Formula & Symmetry & System & Theory & Result \\
\hline
Y$_2$ScRu & #62 & Ru-99 Moessbauer spectrometry & DFT (r2SCAN) & isomer shift (IS) at the Ru site relative to Ru metal 0.31 mm/s; ruthenium nuclear quadrupole coupling e²Qq 0.41 mm/s; EFG V$_{zz}$ (Ru) 5.31 ×10²¹ V/m²; Ru quadrupolar asymmetry parameter η$_Q$ 0.88 \\
PaRuPt$_2$ & #123 & Ru-99 Moessbauer spectrometry & DFT (r2SCAN) & isomer shift (IS) at the Ru site relative to Ru metal -0.38 mm/s; ruthenium nuclear quadrupole coupling e²Qq -0.48 mm/s; EFG V$_{zz}$ (Ru) -6.15 ×10²¹ V/m²; Ru quadrupolar asymmetry parameter η$_Q$ 0.00 \\
Sc$_5$RuGa$_2$ & #55 & Ru-99 Moessbauer spectrometry & DFT (r2SCAN) & isomer shift (IS) at the Ru site relative to Ru metal 0.26 mm/s; ruthenium nuclear quadrupole coupling e²Qq -0.95 mm/s; EFG V$_{zz}$ (Ru) -12.3 ×10²¹ V/m²; Ru quadrupolar asymmetry parameter η$_Q$ 0.25 \\
FeSnRuO$_6$ & #102 & Ru-99 Moessbauer spectrometry & DFT (r2SCAN) & isomer shift (IS) at the Ru site relative to Ru metal 0.04 mm/s; ruthenium nuclear quadrupole coupling e²Qq 0.27 mm/s; EFG V$_{zz}$ (Ru) 3.50 ×10²¹ V/m²; Ru quadrupolar asymmetry parameter η$_Q$ 0.20 \\
MgHf$_3$Ru$_2$ & #123 & Ru-99 Moessbauer spectrometry & DFT (r2SCAN) & isomer shift (IS) at the Ru site relative to Ru metal -0.06 mm/s; ruthenium nuclear quadrupole coupling e²Qq -0.22 mm/s; EFG V$_{zz}$ (Ru) -2.78 ×10²¹ V/m²; Ru quadrupolar asymmetry parameter η$_Q$ 0.00 \\
V2Ni5Ru & Pbam & 99Ru Mössbauer spectrum & DFT (r2SCAN) & isomer shift (IS) at the Ru site relative to Ru metal 0.09 mm/s; ruthenium nuclear quadrupole coupling e²Qq -0.52 mm/s; EFG V$_{zz}$ (Ru) -6.73 ×10²¹ V/m²; Ru quadrupolar asymmetry parameter η$_Q$ 0.15 \\
Cs2ZnRu(CN)6 & Fm-3m & 99Ru Mössbauer spectrum & DFT (r2SCAN) & isomer shift (IS) at the Ru site relative to Ru metal -0.06 mm/s; ruthenium nuclear quadrupole coupling e²Qq 0.00 mm/s \\
MgMoRu$_2$ & #225 & Ru-99 Moessbauer spectrometry & DFT (r2SCAN) & isomer shift (IS) at the Ru site relative to Ru metal -0.13 mm/s; ruthenium nuclear quadrupole coupling e²Qq 0.00 mm/s \\